ScRh2PtB (space group P4/mmm) / SCAN / density of states N(E) averaged over approximately EF ± 0.2 eV: 0.058 states/eV per atom
Mo4AlSnC2 (space group P-6m2) / DFT (PBEsol) / density of states N(E) averaged over approximately EF ± 0.2 eV: 0.677 states/eV per atom
Ti2InN (space group R3m) / HSE06 hybrid DFT / density of states N(E) averaged over approximately EF ± 0.2 eV: 0.415 states/eV per atom / ⟨vF⟩: 3.835 10⁵ m/s
Cr3Si (space group Fm-3m) / DFT-LDA / density of states N(E) averaged over approximately EF ± 0.2 eV: 0.960 states/eV per atom / ⟨vF⟩: 2.967 10⁵ m/s / maximum local spin moment: 0.000 μB